DFT results

compound & case & functional & remark & result \\
\hline
TiN (100), bare & tricarbonyl(trimethylenemethane)ruthenium adsorbed on a full inhibitor layer of benzaldehyde (bound by benzaldehyde → benzaldehyde*; 2.2 per nm²), 1.78 nm² cell & optB88-vdW//r2SCAN+rVV10 & not checked against measurements & non-dissociative adsorption energy (negative if bound) -0.60 eV \\
bare W(110) & dichlorobis(cyclopentadienyl)hafnium adsorbed on a full inhibitor layer of butanethiol (bound by BuSH → C4H9S* + ½ H2; 6.1 per nm²), 1.48 nm² cell & r2SCAN+rVV10 & - & nearest-neighbor distance from the molecule's Cl to inhibitor H 2.82 angstrom; z-position of the precursor Hf relative to the top heavy atom of the undisturbed layer 4.1 angstrom; net Bader charge of the adsorbed molecule -0.07 e \\
amorphous HfO2 slab with a coverage of 6.7 OH nm⁻², holding the O-Ru(PhEt)(Et-chd·H)* complex from addition of Ru(PhEt)(Et-chd) to O-H* & reaction Ru(PhEt)(Et-chd·H)* + H2 → RuH(PhEt)(Et-chd·H)* + H* (with that H on an atom that held the fragment), 1.19 nm² cell & ωB97M-V//r2SCAN+rVV10 & not checked against measurements; a lower path may exist; one patch of a glass that a learned potential made; the precursor's own reaction is doubtful & activation barrier from the adsorbed state 1.58 eV; energy of the transition state with respect to the separated reactants 1.41 eV \\
methylated amorphous SiO2 (a model of SiOCH), with 2.8 Si-CH3 and 1.4 OH per nm², carrying the product of O-H* + Mo(NMe2)4 → O-Mo(NMe2)3* + HNMe2 & H2 adsorbed, 1.45 nm² cell, gas at 10 Pa & transition-state theory on HSE06-D3(BJ)//r2SCAN+rVV10 & not checked against measurements; a bond of the adsorbed molecule is much longer than in the gas; one patch of a glass that a learned potential made; the slab may have a lower form & log10 of the equilibrium fractional coverage by the intact molecule at 250 °C, ignoring reactions -11.4 \\
clean (0001) surface of ruthenium & reaction Hf(NMe2)4 → Hf(NMe2)3* + NMe2* (Hf(NMe2)4 = tetrakis(dimethylamido)hafnium) at a full inhibitor layer of 1,2-ethanedithiol (bound by ethanedithiol → C2H5S2* + ½ H2; 3.2 per nm²), less one molecule per cell,, 1.57 nm² cell & r2SCAN+rVV10 & not checked against measurements; the inhibitors move aside, over an unknown barrier & reaction energy from the separated reactants to the adsorbed products -0.45 eV \\